Computed values

r²SCAN with HSE06 band edges predicts that palladium incorporated on the titanium sublattice in tetragonal perovskite barium metatitanate (remark: the perfect host is probably unstable at 0 K; a further charge may be stable; a charge may not be stable; a lower state may be missing) has a lowest stable charge of -3 e.
LAK on r²SCAN geometries gives an In atom (neighbours O at 2.10, 2.11, 2.11, 2.15 and 2.21 Å; nearest metal Ga at 3.04 Å; 4.73 Å from the defect) at an O vacancy holding one H (charge 0; as H on metal; the missing O was bonded to 1 In and 2 Ga; nearest metals Ga at 1.7 Å, In at 2.2 Å, Ga at 2.8 Å, Ga at 2.8 Å and Ga at 3.3 Å) in amorphous multicomponent oxide with In, Ga and Zn cations in a mole ratio of 1:3:2 (remark: not checked against measurements; a learned potential made the glass; the isotropic part lacks core polarization; this form is never the stable one in HSE06) an isotropic ¹¹⁵In hyperfine coupling of 51.3 MHz, a principal ¹¹⁵In hyperfine value (smallest in size) of 50.0 MHz, a principal ¹¹⁵In hyperfine value (middle in size) of 50.4 MHz and a principal ¹¹⁵In hyperfine value (largest in size) of 53.6 MHz.
PBEsol on HSE06 geometries predicts that Y on Al's site next to interstitial H in wurtzite AlN [P63mc] (charge 0, spin 1/2, about Cs symmetry, nucleus: Y with 1 H at 2.15 Å and 5 N at 2.16 to 2.90 Å, part of the defect, 2.15 Å from the atom with the most spin) (remark: this charge is never the stable one) has a net spin on the atom (in its Voronoi cell) of 0.022 electrons.
r²SCAN+rVV10 predicts that an adatom of Ti on free-standing monolayer MoS2 (2H) under 2% biaxial compression (remark: the same atoms are lower as another defect; such values missed their lab check) has a transition level above valence band (+1/0) of 1.18 eV, a transition level below conduction band (+1/0) of 0.84 eV, a transition level relative to the vacuum level (+1/0) of -4.92 eV, a transition level above valence band (0/-1) of 2.08 eV, a transition level below conduction band (0/-1) of -0.05 eV and a transition level relative to the vacuum level (0/-1) of -4.02 eV.
transition-state theory on rev-vdW-DF2//r²SCAN+rVV10 predicts that the reaction O-WF5* + iPrOH → O-WF4(OiPr)* + HF (co-reactant's ligand exchange; following O-H* + WF6 → O-WF5* + HF; the grafted W is bonded to one O of the surface) on α-cristobalite SiO₂(101) at a hydroxyl coverage of 4.9 nm⁻² (one OH per silanol Si) (slab area 1.63 nm² per cell) (remark: r2SCAN+rVV10 missed its lab check on barriers) has a log10 of the rate of crossing the barrier in s⁻¹ (from the gas at 1 Torr, per free site, 100 °C) of -1.0, a log10 of the rate of crossing the barrier in s⁻¹ (from the gas at 1 Torr, per free site, 200 °C) of -0.8, a log10 of the rate of crossing the barrier in s⁻¹ (from the gas at 1 Torr, per free site, 300 °C) of -0.6, a log10 of the rate of crossing the barrier in s⁻¹ (from the gas at 1 Torr, per free site, 400 °C) of -0.4, a log10 of the rate constant of crossing the barrier in s⁻¹ (from the adsorbed state, 100 °C) of -0.2 and a log10 of the rate constant of crossing the barrier in s⁻¹ (from the adsorbed state, 200 °C) of 2.4.
one-shot HSE06 on r²SCAN+rVV10 orbitals and geometries gives a Pca2_1 Hf₀.₅Zr₀.₅O₂ (001) slab in vacuum (6 cation layers) (2 Cl in place of one O at a substitution density of 1 per 26 Å² on each surface, polar axis [001], Hf and Zr occupying alternate planes, face polarity assigned from the original cut) (remark: not checked against measurements; the film left that phase as it relaxed, and what it became depends on the search; rough, as the bare film leaves this phase) an energy change from the bare film (per O replaced by 2 Cl, taking up HCl and giving off H2O, negative if favorable) of -0.600 eV.
HSE06 on r²SCAN geometries predicts that an O atom (bonded to 1 In and 2 Ga at 1.85 to 2.21 Å) in amorphous multicomponent oxide with In, Ga and Zn cations in a mole ratio of 2:3:1 (no defects, quench #8) (remark: such values missed their lab check; a learned potential made the glass) has a quadrupole coupling C_Q of ¹⁷O of 4.13 MHz.
DD-r²SCAN gives Al on Ga's site next to interstitial O in InGaZnO4 [P2/m] (with its cations ordered, net spin 1 μB at charge -1 and 0 μB at charge -2, in a metastable form at charge -2) (remark: one charge is never the lowest (negative U); the pair isn't bound at some charges; such values missed their lab check) a relaxation energy (charge -1, from the geometry of charge -2) of 1.44 eV and a relaxation energy (charge -2, from the geometry of charge -1) of 2.00 eV.
RPBE ΔSCF on r²SCAN+rVV10 geometries gives a Br atom (in Br3Ti; bonded to Ti, and to Ir of the surface; one of 2 alike) of reacted TiBr4 (split into Br3Ti (on Ir and O) and Br (on Ir)) on (111) surface of iridium with 25% of its fcc hollows occupied by oxygen in a 2×2 superstructure (adsorption density 0.98 nm⁻²) (remark: its lab check passed, but had no case like this; other products may be lower) a core-level Br 3d5/2 binding energy (from the Fermi level, calibrated to one measured line) of 68.28 eV.
LAK on r²SCAN geometries gives a Zn atom (bonded to 3 O; to 4 O without the defect; 2.01 Å from the defect) at an O vacancy (charge 0; the missing O was bonded to 2 In and 1 Zn; nearest metals In at 1.7 Å, In at 1.9 Å, Zn at 2.0 Å, Zn at 2.9 Å and Ga at 3.6 Å) in amorphous multicomponent oxide with In, Ga and Zn cations in a mole ratio of 2:1:2 (remark: such values missed their lab check; a learned potential made the glass) a quadrupole coupling C_Q of ⁶⁷Zn of 24.9 MHz.
r²SCAN+rVV10 predicts that perovskite BaTiO₃:Y,Al (3 Y_Ba + 3 Al_Ti per 8 f.u.) (single SQS, zero stress, space group P1, pseudocubic axes with a ≤ b ≤ c) (remark: not checked against measurements) has a lattice constant a of 3.877 Å, a lattice constant b of 3.892 Å, a lattice constant c of 3.904 Å and a volume per formula unit of 58.91 Å³.
r²SCAN ΔSCF gives a Zn atom (with a share of the trapped electrons; neighbours O at 1.98, 2.03 and 2.04 Å; nearest metal Zn at 2.35 Å; 2.24 Å from the defect) at interstitial H (charge -1; as a hydroxyl; nearest metals Zn at 2.2 Å, In at 2.5 Å, Zn at 2.5 Å, Zn at 2.6 Å and Zn at 2.7 Å) in a-InZnO (In:Zn = 1:2) (remark: not checked against measurements; a learned potential made the glass; it may ionize in a larger cell; metals trap two of the electrons, and in HSE06 such forms are almost never as stable as charge +1; includes a lasting rearrangement of the glass; without the cell's charged background, about 0.2 eV higher per unit of positive charge) a core-level Zn 2p binding-energy shift (relative to its element's mean in the defect-free film) of -0.20 eV.
ωB97M-V/SMD//B3LYP-D4 gives the aqueous cleavage of the Si-P bond of SiF3-PH2 (a cluster model of phosphorus-doped silicon) by water (3 further explicit waters, in pure water, associative path) (remark: this method missed its lab check) a Gibbs energy barrier at 25 °C (largest rise from the reactants or any minimum reached first) of 48.6 kJ/mol and a log10 of the Eyring rate per bond in s⁻¹ (25 °C, in pure water) of 4.3.
HSE06 predicts that ruthenium at an interstitial site in luzonite Ga₃AlAs₄ (alloy with an ordered atomic arrangement) (remark: a lower state may be missing; this method missed its lab check) has a highest stable charge of 2 e and a lowest stable charge of 0.00 e.
TASK on r²SCAN geometries predicts that oxygen-doped 4H-SiC (P6_3mc) containing 3.0×10²¹ cm⁻³ of substitutional O_Si (6.25% of that sublattice) (periodically repeated neutral dopants, k site coordinated by 4 C, r2SCAN lattice constants of the pristine host, site symmetry m, no SOC) (remark: not checked against measurements; the structure may be peculiar to so small a cell; another form is close in energy, and other methods may prefer it; the valence band edge is ill-defined) has a computed mean energy of the O p level in the gap (above the valence band edge) of 0.23 eV, a computed bottom of the O p level in the gap (above the valence band edge) of -0.04 eV, a computed top of the O p level in the gap (above the valence band edge) of 0.58 eV, a filling of the O p level in the gap of 100 % and a share on O of the O p level in the gap of 35 %.
collision-limit rate theory on PW6B95-D3(BJ)//ωB97X-D3(BJ) predicts that the gas-phase protolysis ScCp2Cl + HI → ScCp2I + HCl (remark: the same calculation in ωB97M-V missed its lab check on rates; no saddle was found, and the real rate may be far lower) has a log10 of an upper bound on the rate constant in cm³ molecule⁻¹ s⁻¹ (100 °C, high-pressure limit) of -10.0, a log10 of an upper bound on the rate constant in cm³ molecule⁻¹ s⁻¹ (200 °C, high-pressure limit) of -10.0, a log10 of an upper bound on the rate constant in cm³ molecule⁻¹ s⁻¹ (300 °C, high-pressure limit) of -9.9 and a log10 of an upper bound on the rate constant in cm³ molecule⁻¹ s⁻¹ (400 °C, high-pressure limit) of -9.9.